Crystal & Space group & System & Functional & Remark & Surface energy [J/m2] \\
\hline
Cu$_5$Ni & C2/m & (100) slab, 7.5 Å film & MEAM (force field) & - & 1.44 \\
MoVAs$_4$ & Cm & (010) slab, 6.5 Å film & PET-OMat-S (machine-learned potential) & - & 1.33 \\
L12 Rh$_3$Sc & - & (111) slab, 9.0 Å film & rVV10 & doubtful: it includes the strain energy of another functional's geometry & 2.04 \\
Ag$_4$Au$_4$Pt & I4/mmm & (001) slab, 8.2 Å film & r2SCAN & - & 1.11 \\
BeCdSe2 & Pmc21 & (010) surface, 7.0 Å film & HSE06 & - & 0.38 \\
RhLaNP & P4/nmm & (100) slab, 7.8 Å film & PET-MAD-S 1.6 (machine-learned potential) & - & 1.42 \\
CuPt$_2$Y & I4/mmm & (100) slab, 10.2 Å film & LDA & doubtful: it includes the strain energy of another functional's geometry & 1.90 \\
Ga$_4$Co$_5$Fe & P4/mmm & (110) slab, 8.0 Å film & PBEsol & - & 1.89 \\
Co$_2$RhLa$_6$ & P-31m & (11-20) slab, 3.5 Å film & HISS & doubtful: it includes the strain energy of another functional's geometry & 0.89 \\
Mo$_8$WNb$_2$ & C2/m & (001) slab, 13.6 Å film & r2SCAN & - & 3.33 \\
MnFe2Ga & Fm-3m & (110) surface, 4.0 Å film & MACE-MPA-0 (machine-learned potential) & not the ground state & 1.69 \\
BSi2As & I-42d & (110) surface, 5.4 Å film & r2SCAN & - & 1.64 \\
Ga$_2$BAs$_2$Sb & Imm2 & (100) slab, 5.8 Å film & HSE06 & - & 0.77 \\
PdRb$_2$I$_6$ & I4/m & (101) slab, 19.0 Å film & LDA & doubtful: it includes the strain energy of another functional's geometry & 0.16 \\
BeK$_4$P$_2$ & R-3m & (11-20) slab, 8.3 Å film & r2SCAN & - & 0.38 \\
Pt8Sb & I4/mmm & (110) surface, 11.9 Å film & SCAN+rVV10 & doubtful: it includes the strain energy of another functional's geometry & 2.33 \\
SnIn$_2$Pd$_2$RhY$_3$ & Amm2 & (010) slab, 19.7 Å film & HSE06 & doubtful: it includes the strain energy of another functional's geometry & 1.38 \\
AgPtLa$_2$Mg$_4$ & Amm2 & (110) slab, 9.7 Å film & r²SCAN+D3(BJ) & - & 1.37 \\
Al$_3$In$_2$P$_2$As$_3$ & C2 & (100) slab, 18.2 Å film & vdW-DF & doubtful: it includes the strain energy of another functional's geometry & 0.90 \\
Ga$_4$V$_2$Hf & I4/mmm & (101) slab, 8.0 Å film & HSE06 & doubtful: it includes the strain energy of another functional's geometry & 1.65 \\
AlGa$_3$P$_2$Sb$_2$ & R3m & (11-20) slab, 10.2 Å film & BEEF-vdW & doubtful: it includes the strain energy of another functional's geometry & 0.48 \\
Hf$_5$Se$_4$ & I4/m & (110) slab, 21.9 Å film & HSE06 & doubtful: it includes the strain energy of another functional's geometry & 0.63 \\
ZnNiCoGe & F-43m & (110) slab, 6.0 Å film & BEEF-vdW & doubtful: it includes the strain energy of another functional's geometry & 1.09 \\
BaNiAuP & P4/nmm & (101) surface, 7.3 Å film & r2SCAN & - & 0.75 \\
Al$_3$PtTi$_2$ & Cmmm & (100) slab, 9.5 Å film & r²SCAN+SOC & doubtful: it includes the strain energy of another functional's geometry & 2.04 \\
Ti2Si & P63/mmc & (10-10) surface, 15.2 Å film & LDA & doubtful: it includes the strain energy of another functional's geometry & 2.69 \\
Sn$_2$Ni & Pnma & (010) slab, 6.0 Å film & PBEsol & - & 0.84 \\
Zn$_3$Au$_2$ & Fdd2 & (100) slab, 9.2 Å film & SG4 & doubtful: it includes the strain energy of another functional's geometry & 0.94 \\
Mo$_2$C & Pbcn & (110) slab, 11.1 Å film & r2SCAN & - & 2.99 \\
CdMg$_2$S$_2$Se & Cmc2$_1$ & (100) slab, 18.5 Å film & r²SCAN+D4 & doubtful: it includes the strain energy of another functional's geometry & 0.69 \\
Nb$_2$BAs & P6$_3$/mmc & (11-20) slab, 6.7 Å film & SevenNet-0 (machine-learned potential) & - & 2.13 \\
ordered Cd$_{0.2}$Zn$_{0.8}$Te & Cm & (010) slab, 8.7 Å film & r²SCAN+D4 & - & 0.38 \\